At the rev-vdW-DF2 level, the reaction IrF6* → IrF5* + F* on Ir(211) precovered with 3.7 B per nm² (1.09 nm² cell) (remark: this method missed its lab check on clean surfaces' barriers; further bonds break past the saddle) shows an activation barrier from the adsorbed reactant of 0.11 eV and an energy of the transition state relative to the gas-phase reactant of -4.12 eV. According to RPBE//rev-vdW-DF2, the reaction Al(EtCp)Cl* → Al(EtCp)* + Cl* on Al/Ru-terminated RuAl(110) (remark: an adsorbate's ring lies on the surface, and has nearly left its metal) has an activation barrier from the adsorbed reactant of 0.67 eV.